DFT results

Within DFT-LDA, a nanosheet of C2As2Te is found to have an E_vac − EF of 4.89 eV.

Within DFT (PBE), orthorhombic SnBi(001) surface (Cmce, #64) (thickness t = 9.7 Å) is found to have an E_vac − EF of 3.89 eV.

Within r2SCAN meta-GGA, the (100) surface of FeCoB2 (I-4m2) (5.8 Å film) (remark: doubtful) is found to have an E_vac − EF of 4.79 eV.

orthorhombic TaRe(100) surface (Cmmm, #65) (thickness t = 11.0 Å) was studied in DFT-LDA, where its E_vac − EF equals 4.27 eV.

A sheet of Ta2PdS6 (C2/m) (2 layers) was studied in rSCAN, where its E_vac − EF equals 5.64 eV.

Within DFT (PBE), orthorhombic ordered W0.2Mo0.8(010) surface (Fmmm, #69) (thickness t = 4.4 Å) is found to have an E_vac − EF of 4.63 eV.

A nanosheet of C was studied in HSE06 hybrid DFT (remark: doubtful), where its E_vac − EF equals 4.27 eV.

Within DFT-LDA, a nanosheet of monoclinic ZrTi2SnTe8 (P2/m, #10) (3L) is found to have an E_vac − EF of 5.26 eV.

Within rev-vdW-DF2, a sheet of ZrOS (P3m1) (3 layers) (remark: doubtful) is found to have an E_vac − EF of 3.29 eV.

Within DFT (PBE), the (110) surface of FeNi3ZnAl3 (P4mm) (6.2 Å film) is found to have an E_vac − EF of 4.68 eV.

tetragonal LaScTe(100) surface (P4/nmm, #129) (thickness t = 6.7 Å) was studied in DFT (PBE), where its E_vac − EF equals 3.05 eV.

hexagonal Hg3Li(0001) surface (P63/mmc, #194) (thickness t = 9.6 Å) was studied in DFT (PBEsol), where its E_vac − EF equals 3.96 eV.

rock-salt GdN(001) surface (thickness t = 9.8 Å) was studied in DFT (PBEsol), where its E_vac − EF equals 2.74 eV.

Within DFT (PBE), CrB-type NiB(001) surface (thickness t = 8.9 Å) is found to have an E_vac − EF of 5.21 eV.

rhombohedral GeSi3C3Sn(11-20) surface (R3m, #160) (thickness t = 5.0 Å) was studied in DFT (PBEsol), where its E_vac − EF equals 4.58 eV.

Within DFT (PBE), a film with its surfaces parallel to the (111) planes of Fe3Pt (thickness ~9 Å, Os replacing the outermost Fe atoms) is found to have an E_vac − EF of 5.46 eV.